Calculated properties

Pd$_{6}$BaSb$_{4}$ in P$\bar{6}$m2, hexagonal, tin replacing antimony (9-fold site), site fraction 1/12 by PET-OMAD-S (machine-learned potential) → substitution energy E$_{sub}$ -0.19 eV
SnZnCu$_{2}$S$_{4}$ in Pmn2$_{1}$, orthorhombic, gallium replacing zinc, site fraction 1/4 by r²SCAN → substitution energy E$_{sub}$ 1.00 eV
YGeS in I4/mmm, tetragonal, bismuth replacing germanium, site fraction 1/10 by TM (remark: doubtful: it includes the strain energy of another functional's geometry) → substitution energy E$_{sub}$ -0.10 eV
V3Al in Pm-3n, Re substituting for Al, 1 in 8 by PBEsol → substitution energy E$_{sub}$ -0.83 eV
Mg2IrZn2 in C2/c, Au substituting for Zn, 1 in 12 by r2SCAN+rVV10 → substitution energy E$_{sub}$ -0.28 eV
Ir$_{6}$FeRu in P4/mmm, tetragonal, osmium replacing ruthenium, site fraction 1/4 by PBEsol → substitution energy E$_{sub}$ 0.12 eV
AuPd$_{2}$Zr in I4/mmm, tetragonal, copper replacing palladium, site fraction 1/16 by PBEsol → substitution energy E$_{sub}$ 1.05 eV
Al$_{6}$TiSc in P4/mmm, tetragonal, silicon replacing aluminum (next to 8 Al, 2 Sc and 2 Ti), site fraction 1/24 by PBEsol → substitution energy E$_{sub}$ 0.23 eV